Computed values

With r2SCAN, we obtain for monoclinic CsUVO6(001) [P21/c] (outermost layer O, subsurface V, from the bulk band edges) an E_vac − E_CBM of 4.63 eV.
With HSE06, we obtain for a (010)-oriented surface of matteuccite (NaHSO4·H2O) (outermost layer O (out of HO), subsurface H (out of HO) and H, from the bulk band edges) an E_vac − E_CBM of 1.26 eV.
Calculations on the (001) surface of Sr3Cu2Fe2O5Se2 [I4/mmm] (ending in half a plane of Cu over Se, from the bulk band edges) with HSE06 yield an E_vac − E_CBM of 3.44 eV.
With HSE06, we obtain for monoclinic SrCuSbOSe2(001) [P21/m] (outermost layer Cu, subsurface Se, from the bulk band edges) an E_vac − E_CBM of 3.59 eV.
With HSE06, we obtain for the (10-2) surface of CaZrGeO5 [P-1] (ending in O over O and O, from the bulk band edges) an E_vac − E_CBM of 3.24 eV.
With HSE06, we obtain for tetragonal AgCuHgGeS4(001) [I-4] (outermost layer a half-occupied layer of AgCu, subsurface 2 S, from the bulk band edges) an E_vac − E_CBM of 4.40 eV.
With r2SCAN, we obtain for monoclinic CuMn(PO4)2(10-1) [P21/m] (outermost layer 2 O, subsurface O, from the bulk band edges) an E_vac − E_CBM of 7.02 eV.
Calculations on MgAgAs-type ErPtSb(311) (outermost layer a half-occupied layer of Er, subsurface Sb, from the bulk band edges) with HSE06 (remark: 4f levels left out) yield an E_vac − E_CBM of 2.53 eV.
Calculations on the (10-10) surface of Ho7PtI12 [R-3] (ending in I over I, I, Ho, I, Ho, I, I, Ho and HoPt, from the bulk band edges) with r2SCAN+rVV10 (remark: 4f levels left out) yield an E_vac − E_CBM of 3.50 eV.
With HSE06, we obtain for scheelite-type barium molybdate(101) [I41/a] (outermost layer Ba, subsurface O, from the bulk band edges) an E_vac − E_CBM of 1.08 eV.
With HSE06, we obtain for paraelectric strontium bismuth tantalate(103) [I4/mmm] (outermost layer a half-occupied layer of SrO2, subsurface TaO3, from the bulk band edges) an E_vac − E_CBM of 2.88 eV. Experimentally, SrBi2Ta2O9 (Cmc21) has an electron affinity of 3.4 eV (film, XPS).
Calculations on monoclinic Cu2HfTe3(20-1) [C2/m] (outermost layer Te, subsurface Te and Hf, from the bulk band edges) with r2SCAN yield an E_vac − E_CBM of 4.28 eV.
With r2SCAN, we obtain for the (100) surface of BaSr3Ti4O12 [I4mm] (ending in Ti4O8 over BaSr3O4, from the bulk band edges) an E_vac − E_CBM of 4.30 eV.
Calculations on triclinic Ag3FeF8(100) [P1] (outermost layer Ag, subsurface 4 F, from the bulk band edges) with r2SCAN yield an E_vac − E_CBM of 7.05 eV.
Calculations on 1:2 ordered perovskite barium nickel niobate(0001) (outermost layer a half-occupied layer of Ni, subsurface BaO3, from the bulk band edges) with r2SCAN+U yield an E_vac − E_CBM of 1.28 eV.
With r2SCAN+U, we obtain for triclinic LiMo3O4(PO4)3(010) [P-1] (outermost layer 2 O (out of 3 O), subsurface O, O (out of 3 O) and 2 P, from the bulk band edges) an E_vac − E_CBM of 7.22 eV.